Computed values

Crystal & Space group & System & Method & Remark & Result & measured \\
\hline
hexagonal GST-147 & - & Ir incorporated on the Sb sublattice (Ir$_{Sb}$) (site 2 of 2), 1 in 12 & hybrid DFT (HSE06) & - & calculated largest gap near E$_{F}$ 0.499 eV; calculated highest occupied to lowest unoccupied eigenvalue gap 0.499 eV & GeSb4Te7 (amorphous): optical gap = 0.5 eV (film, optical transmission) \\
Al1 In1 Se3 & Cmc2$_{1}$ & neutral In antisite on the Al site (In$_{Al}$), 30-atom cell & evGW@r2SCAN & - & calculated largest gap near E$_{F}$ 2.130 eV; calculated highest occupied to lowest unoccupied eigenvalue gap 2.130 eV & - \\
ordered AlAs$_{0.4}$Sb$_{0.6}$ & Cm & Se incorporated on the As sublattice (Se$_{As}$) (site 1 of 2), 1 in 6 & hybrid DFT (HSE06) & - & calculated largest gap near E$_{F}$ 1.611 eV; calculated highest occupied to lowest unoccupied eigenvalue gap 0.000 eV & - \\
F8 Hf1 Sn2 & - & Ga incorporated on the Sn sublattice (Ga$_{Sn}$) in a sheet, 1 in 8 & BLYP & doubtful & calculated largest gap near E$_{F}$ 2.221 eV & - \\